Computed values

| compound | space group | system | functional | remark | result | expt. |
|---|---|---|---|---|---|---|
| Co4MnNi4 | I4/mmm, No. 139 | - | PBEsol | - | density of states within about 0.2 eV of the Fermi level 1.269 states/eV per atom; spin polarisation near the Fermi level -48.05 %; shear modulus (Hill average) 100.2 GPa; Young's modulus (Hill average) 259.6 GPa; elastic constant C11 387.8 GPa; elastic constant C12 74.77 GPa | - |
| Bi7Sb | R3m, No. 160 | - | HSEsol | - | computed band gap 0.00 eV | - |
| MgPbS2(11-20) surface | R-3m, No. 166 | 9.7 Å film | PBEsol | - | surface energy 0.66 J/m2 | - |
| CoHfRuSc | F-43m, No. 216 | Ir-on-Co substitution, 1 in 8 | r2SCAN | - | spin polarisation near the Fermi level 24.05 %; largest spin moment on one atom 1.108 μB | - |
| Ta2SnO6 | C2/c | Bi substituting for Ta, 1 in 8 | LDA | - | computed gap between filled and empty levels 0.617 eV | - |
| Ca2O3S3Ti2 | Fmm2, No. 42 | - | PBEsol | - | electron effective mass 0.39 m_e | - |
| ordered MgTa2Se1.5S2.5 | Pm, No. 6 | - | r2SCAN | - | bulk modulus 91 GPa | - |
| Al4CrHf(0 0 1) surface | Pmma, No. 51 | 13.1 Å film | HSE12 | doubtful: it includes the strain energy of another functional's geometry | surface energy 0.70 J/m2 | - |
| Mg5Zn4(1 0 0) surface | I4/mmm, No. 139 | 8.7 Å film | r2SCAN | - | work function 3.46 eV | - |
| B-Ta2O5 | C2/c | (001) surface, 8.1 Å film | HSE06 | - | computed band gap 4.52 eV | bulk Ta2O5 (phase not stated): band gap 3.9 eV |
| TiVInC | P63mc | neutral Ti interstitial, 32-atom cell, from the pure elements | LDA | doubtful: it includes the strain energy of another functional's geometry | formation energy 4.31 eV | - |
| BaIn2Pt | Cmcm, No. 63 | - | PBEsol | - | density of states within about 0.2 eV of the Fermi level 0.442 states/eV per atom | - |
| CoNiZnGe | F-43m | - | BEEF-vdW | - | density of states within about 0.4 eV of the Fermi level 0.615 states/eV per atom; spin polarisation near the Fermi level -19.03 %; largest spin moment on one atom 0.667 μB | - |
| CoIr2Ru(1 0 0) surface | I4/mmm, No. 139 | 5.6 Å film | HSE06 | - | magnetic moment 1.00 μB/atom | - |
| Cu13Pt2(1 0 0) surface | P-1, No. 2 | 10.6 Å film | PET-OMAD-S (machine-learned potential) | - | surface energy 1.93 J/m2 | - |
| Ca3PdGa3Ge2 | P31m | neutral Ge-on-Pd antisite, 54-atom cell | PBEsol | - | density of states within about 0.4 eV of the Fermi level 0.267 states/eV per atom | - |
| Ag3GaPd4(1 0 0) surface | I4/mmm, No. 139 | 8.3 Å film | HSE06 | - | computed band gap 0.00 eV | - |
| BaP2Rh2 | I4/mmm, No. 139 | - | rev-vdW-DF2 | - | density of states within about 0.4 eV of the Fermi level 0.683 states/eV per atom | - |
| AsLaSbY(11-20) surface | R3m, No. 160 | 6.5 Å film | HSE12s | - | computed smallest direct gap 0.256 eV | - |
| Mg2Cd4SeTe5 | Pmm2 | neutral Te vacancy (site 2 of 5), 24-atom cell, from the pure elements | optPBE-vdW | doubtful: it includes the strain energy of another functional's geometry | formation energy 2.45 eV | - |
| ordered HfIrCoIn0.5Ga0.5 | P-4m2, No. 115 | - | PBEsol | - | density of states within about 0.4 eV of the Fermi level 0.472 states/eV per atom; spin polarisation near the Fermi level 23.07 %; largest spin moment on one atom 0.945 μB | - |
| Mg2Zn8Se8TeS | C2 | - | HSE06 | - | density 4.732 g/cm³; mean distance to the nearest neighbour 2.464 Å; lattice constant a 5.753 Å; lattice constant b 28.91 Å; lattice constant c 5.752 Å; β of the conventional cell 90.00 ° | - |
| triclinic bismuth orthotantalate | - | As-on-Bi substitution (site 1 of 2), 1 in 4 | HSE06 | - | lattice constant a 5.524 Å; lattice constant b 7.695 Å; lattice constant c 7.890 Å; mean distance from the doped site to its 7 nearest neighbours 2.475 Å; change in volume per atom 0.004 % | - |
| C2Mo2Ta | P4/mbm, No. 127 | - | PET-MAD-S 1.6 (machine-learned potential) | - | volume 11.3 Å³/atom | - |